Calculated properties

Cu3Si (C2/m), Zn substituting for Si, 1 in 8 by DFT-PBEsol → substitution energy -0.1 eV
Ga3InN2As2 (Cmm2, no. 35) by DFT-HSE06 → density of states within about 0.4 eV of the Fermi level 0.083 states/eV per atom
RbIO2F2 (Pca21), (100) surface, 12.7 Å film by DFT-HSE06 → mean distance to the nearest neighbour 2.033 Å, distance between the film's outermost nuclei 11.94 Å, shortest distance between two atoms 1.761 Å
Al2Ga8RhIr (I422, no. 97) by PET-OMat-S (machine-learned potential) → transverse speed of sound in a polycrystal 2.477 km/s, elastic Debye temperature 320.1 K
Al3Cu2Pt3 (P4mm, no. 99) by r2SCAN+SOC → density of states within about 0.4 eV of the Fermi level 0.353 states/eV per atom
(100)-oriented Y2CaAs2 surface (P4/mbm, no. 127), 3.9 Å thick by DFT-HSE06 (remark: doubtful: this k-mesh is coarse for a metal) → work function 3.2 eV
Al6CuLa2Si4 (R-3m, no. 166), point defect Sr(La), 1-in-8 replacement by SG4 → density of states within about 0.4 eV of the Fermi level 0.288 states/eV per atom
(110)-oriented Au4Pt5 surface (I4/mmm, no. 139), 12.0 Å thick by DFT-r2SCAN → surface energy 1.4 J/m²